Formula, Case, Functional, Remark, Potential energy referenced to the undisturbed surface and a distant projectile [eV]
pristine Pt(111), "one impact of a neutral 14.3 eV Xe atom, snapshot at maximum force on the projectile, 45° off normal, 0 K slab, initial line of flight 1.84 and 1.91 Å from two outermost-layer Pt atoms", PBEsol on r2SCAN geometries, "not checked against measurements; one trajectory, not a mean", 4.04
graphite(0001), "one impact of a neutral 14 eV Ar atom, incident at 60° from the normal, on a line that passes 1.80 Å from C at the top and 0.95 Å from C at the top, slab at 0 K, at the moment of the greatest force on the projectile", DFT-r2SCAN, "not checked against measurements; one trajectory, not a mean", 2.98
pristine W(100), "one impact of a neutral 8 eV He atom, incident along the normal, on a line that passes 1.16 Å from W at the top and 1.63 Å from W at the top, slab at 0 K, at the moment of the greatest force on the projectile", RPBE on r2SCAN geometries, "not checked against measurements; one trajectory, not a mean", 7.34
clean monoclinic HfO2(-111) surface, "one impact of a neutral 25 eV Cl atom, incident along the normal, on a line that passes 0.80 Å from O 1.2 Å below the top and 1.59 Å from Hf 1.2 Å below the top, slab at 0 K, at the moment of the greatest force on the projectile", RPBE on r2SCAN geometries, "not checked against measurements; one trajectory, not a mean", 13.47
"Si(100)-(2×1), with one F on each dimer atom", "one impact of a neutral 25 eV Ar atom, incident along the normal, on a line that passes 1.31 Å from Si 2.5 Å below the top and 0.63 Å from Si 3.9 Å below the top, slab at 0 K, at the moment of the greatest force on the projectile", DFT-r2SCAN, "not checked against measurements; one trajectory, not a mean", 10.13
"Si3N4 (amorphous, with F and NH, rearranged)", "one impact of a neutral 25 eV Ar atom, incident along the normal, on a line that passes 0.33 Å from H 1.0 Å below the top and 0.78 Å from N 1.8 Å below the top, slab at 0 K, at the moment of the greatest force on the projectile", RPBE on r2SCAN geometries, "not checked against measurements; one trajectory, not a mean; a learned potential made the glass", 8.52